wurtzite GaN with Zn on 12.5% of the cation sites and Sn on 12.5% of the cation sites, stress-free, one quasi-random Ga36Zn6Sn6N48 cell, single domain
functional: r2SCAN+rVV10
clamped-ion piezoelectric constant e33: -0.83 C/m²
internal-strain part of the piezoelectric constant e33: 1.76 C/m²
clamped-ion elastic constant C33: 431 GPa

ytterbium-doped wurtzite GaN (4.17% of cation sites), unstressed, disorder represented by a single Ga46Yb2N48 quasirandom cell
functional: HSE06 on r2SCAN+rVV10 geometries
remark: this method missed its lab check; 4f levels left out
calculated band gap (counting any defect levels): 3.28 eV

gaseous tetracarbonylnickel (Ni(CO)4), Ni atom (bonded to 4 C), free molecule
functional: PBEsol ΔSCF on r2SCAN+rVV10 geometries
remark: its lab check passed, but lacked some of these elements; its calibration, in a metal, may not carry over; less sure for a transition metal in a compound
core-level Ni 2p3/2 binding energy (from the vacuum level, calibrated to one measured line): 861.77 eV

Si(100)-(2×1), with one H on each dimer atom, reaction Si-H* + SiHCl3 → Si-Cl* + SiH2Cl2, 1.18 nm² cell
functional: HSE06-D3(BJ)//r2SCAN+rVV10
remark: not checked against measurements
reaction energy (from the separated reactants to the adsorbed products): -0.39 eV
reaction energy (from the separated reactants to the separated products): -0.04 eV
desorption energy of the gaseous product: 0.35 eV

a-SiCN:H with 39 at.% H (modeled as Si36N22C28H54), one H2 molecule
functional: rev-vdW-DF2 on r2SCAN+rVV10 geometries
remark: not checked against measurements; the glass is a bond-switching model
solution energy at the lowest site (from the free gas, negative if bound, median over 5 cells): -0.13 eV

ε-NiIn (P6/mmm), r2SCAN structure
functional: r2SCAN
product ρλ of resistivity and mean free path (constant mean free path, along a): 32.8 ×10⁻¹⁶ Ω m²
product ρλ of resistivity and mean free path (constant mean free path, along c): 6.08 ×10⁻¹⁶ Ω m²
product ρλ of resistivity and mean free path (constant mean free path, from the conductivity's mean over directions): 13.3 ×10⁻¹⁶ Ω m²

amorphous Si2N2O surface terminated with 1.7 NH2, 3.4 OH and 3.4 NH groups per nm², MoOCl4 adsorbed, simulation cell cross-section 1.18 nm²
functional: r2SCAN+rVV10
remark: one patch of a glass that a learned potential made; the slab has a lower form
change in the cell's dipole moment on adsorption (positive if its positive end points outward): -0.44 e Å
zero-point correction to the adsorption energy: 0.02 eV
harmonic entropy of adsorption (250 °C, 1 bar): -176 J/(mol K)

β-Si3N4, Se_N center, N sublattice position coordinated by 3 Si atoms, mean separation 1.74 Å, total spin magnetization 0 μB (charge state +1), 1 μB (charge state 0), metastable state of the 0 defect
functional: DD-r2SCAN
remark: one charge is never the lowest (negative U)
mass-weighted displacement ΔQ between the charge states (+1/0): 2.06 amu^½ Å
largest displacement of an atom between the charge states (+1/0): 0.21 Å

(101)-oriented SiO2 in the alpha-cristobalite phase with 4.9 surface F atoms per nm², etch step (*O)3SiF + HF(g) + HF(g) → (*O)2SiF2 + *OH + HF(g) (HF breaking the Si-O back bond, with a second HF as the proton's relay), supercell cross-section 1.63 nm²
functional: HSE06-D3(BJ)//r2SCAN+rVV10 with a CCSD(T) cluster correction
remark: not checked against measurements
co-adsorption energy of both molecules before reaction (negative if bound): -0.54 eV
reaction energy (from the separated reactants to the separated products): 0.20 eV
reaction energy (from the separated reactants to the adsorbed products, before desorption): -0.09 eV

Hf on Mo's site in free-standing monolayer 2H-MoSe2
functional: r2SCAN+rVV10
remark: a lower bound, as the guest's own compounds aren't counted; not checked against measurements
formation energy when neutral (Mo-rich, with Hf from hcp Hf): -0.60 eV
formation energy when neutral (Se-rich, with Hf from hcp Hf): -2.64 eV

bare W(110), hexamethyldisilazane adsorbed, 1.13 nm² cell
functional: transition-state theory on r2SCAN+rVV10
Arrhenius activation energy of molecular desorption (250 °C): 1.00 eV
log10 of the prefactor of molecular desorption in s⁻¹ (250 °C): 19.5
log10 of the rate constant of molecular desorption in s⁻¹ (150 °C): 7.5
log10 of the rate constant of molecular desorption in s⁻¹ (250 °C): 9.8
log10 of the rate constant of molecular desorption in s⁻¹ (350 °C): 11.4
log10 of the rate constant of molecular desorption in s⁻¹ (450 °C): 12.5

TiAlN2 (I4_1/amd), H_i diffusion, in the (001) plane, along the overall fastest direction, excluding tunneling, 1 bar H2 atmosphere, hypothetical dilute solution without compound formation
functional: PBEsol + harmonic transition-state theory on rescaled r2SCAN geometries and vibrations
remark: not checked against measurements
log10 of the permeability in atoms/(m s) (100 °C): -16.1
log10 of the permeability in atoms/(m s) (400 °C): -0.5
log10 of the permeability in atoms/(m s) (800 °C): 6.8

Chevrel phase InMo6S8, r2SCAN-relaxed structure
functional: HSE06 + Boltzmann transport with a constant relaxation time
remark: the same calculation in r2SCAN missed its lab check on Hall coefficients for a constant mean free path; the mean Hall coefficient's sign depends on the scattering that is assumed
ordinary weak-field Hall coefficient at 295 K (negative if electron-like) (field along a): 4.07 ×10⁻¹⁰ m³/C
ordinary weak-field Hall coefficient at 295 K (negative if electron-like) (field along c): 17.1 ×10⁻¹⁰ m³/C
ordinary weak-field Hall coefficient at 295 K (negative if electron-like) (averaged over directions): 8.40 ×10⁻¹⁰ m³/C

a-InGaZnO4 (low density, 5.53 g/cc), In atom (with a share of the trapped electrons; neighbours O at 2.11, 2.25 and 2.32 Å; nearest metal Ga at 3.12 Å; 3.23 Å from the defect) at interstitial H (charge -1; as a hydroxyl; nearest metals Ga at 2.3 Å, Ga at 2.4 Å, Ga at 3.0 Å, Ga at 3.0 Å and Ga at 3.1 Å)
functional: r2SCAN
remark: not checked against measurements; a learned potential made the glass; metals trap two of the electrons, and in HSE06 such forms are almost never as stable as charge +1; includes a lasting rearrangement of the glass; without the cell's charged background, about 0.2 eV higher per unit of positive charge; with the core hole its sign may differ
initial-state In 1s binding-energy shift (relative to its element's mean in the defect-free film): 0.37 eV
initial-state In 1s binding-energy shift (relative to the same atom without the defect): -0.02 eV

polar orthorhombic (Pca21) ZrO2 with Al on 12.5% of the cation sites and F on 6.25% of the anion sites, unstressed, disorder represented by a single Zr28Al4O60F4 quasirandom cell
functional: r2SCAN+rVV10
remark: not checked against measurements; the polar phase is strongly distorted; a more distorted form of the stress-free polar phase is lower; uncertain, as one strain is very soft
Hill bulk modulus: 176 GPa
Hill shear modulus: 69 GPa

thermal AB-cycle ALD of WSi2 (A = WBr5, B = SiH3Cl) on Si-terminated tetragonal WSi2(112), doses: 10 Pa for 2 s then 100 Pa for 10 s, with 5 s purges
functional: a mean-field microkinetic model on RPBE//rev-vdW-DF2 (worse than guessing on published processes)
remark: this model missed its lab check; growth from the precursor alone may be false; some by-products' volatility is assumed; saturation is unsure, as dense layers rebuild the surface; no growth of WSi2; that may be false, as this functional puts deposition too far uphill
net Si growth per cycle (300 °C): 0.00 atoms/nm²
net W growth per cycle (300 °C): 0.00 atoms/nm²

gaseous GeCl2(OH2)
functional: PBE0-D3(BJ)
dipole moment: 2.61 D
HOMO energy: -7.75 eV
calculated HOMO-LUMO gap: 6.20 eV
zero-point energy: 71.8 kJ/mol
standard entropy at 298 K: 353 J/(mol K)
harmonic wavenumber of the strongest infrared band: 607 cm-1

Si-doped tetragonal HfO2 (P42/nmc) with 6.25% of the cation sites substituted, coherent with the (001) plane of the polar phase at +2% biaxial strain, in its own most stable orientation, one SQS supercell (Hf30Si2O64)
functional: r2SCAN+rVV10
remark: the tetragonal cell is distorted, and is tetragonal only on average
density: 9.833 g/cm³
effective polar phonon frequency: 293 cm-1

L21 Au2ZrIn, r2SCAN-relaxed structure
functional: HSE06 + Boltzmann transport with a constant relaxation time
remark: the same calculation in r2SCAN missed its lab check on Hall coefficients for a constant mean free path
ordinary weak-field Hall coefficient at 295 K (negative if electron-like): -4.13 ×10⁻¹⁰ m³/C

SiH(NMe2)3 adsorbed on bare cubic TaN(100), distorted, coverage 0.65 × 10¹⁴ cm⁻², molecular state
functional: r2SCAN+rVV10
remark: the thin slab distorts; the surface is metastable, as it has a lower form
deformation energy of the surface: 0.49 eV
deformation energy of the adsorbate: 3.50 eV
interaction energy of the deformed adsorbate and surface: -6.47 eV
nonlocal dispersion term of the adsorption energy: -0.96 eV

BSG dielectric containing four boron atoms per 15 silicon atoms (represented by Si30B8O72), reaction Si-O + HF → Si-F + H-O of one molecule with one Si-O bond, 3-bond average, typical sites
functional: r2SCAN+rVV10
remark: barely checked against measurements; the glass is a bond-switching model; probably about 0.2 eV too low, to judge by coupled cluster on molecules
transition-state energy (relative to the free gas and the empty glass): 0.93 eV
activation barrier (from the molecule's lowest state beside the bond): 1.36 eV

gas-phase dissociation THF → C4H7O (SMILES [CH]1CCCO1) + H, parent molecule: tetrahydrofuran
functional: B2GP-PLYP-D3(BJ)//ωB97X-D3(BJ)
remark: not checked against measurements
bond dissociation energy at 0 K: 3.84 eV

a-InGaZnO (In:Ga:Zn = 5:1:6), In atom (neighbours O at 2.14, 2.18, 2.20, 2.22 and 2.47 Å; H at 1.86 Å; nearest metal Zn at 2.96 Å; 1.86 Å from the defect) at interstitial H (charge -1; as H on metal; nearest metals In at 1.9 Å, Zn at 1.9 Å, Zn at 2.4 Å, In at 2.5 Å and Ga at 3.2 Å)
functional: r2SCAN ΔSCF
remark: not checked against measurements; a learned potential made the glass; usually not the lowest form at this charge; without the cell's charged background, about 0.2 eV higher per unit of positive charge
core-level In 3d binding-energy shift (relative to its element's mean in the defect-free film): -0.13 eV

surface reaction cyclo[CH(SiCl)CHCHCHCH](ads) → cyclo[CH(Si)CHCHCHCH](ads) + Cl(ads) on NiSi(111) with mixed Ni/Si termination
functional: optB88-vdW//rev-vdW-DF2
remark: the same calculation in rev-vdW-DF2 missed its lab check
activation barrier from the adsorbed reactant: 0.37 eV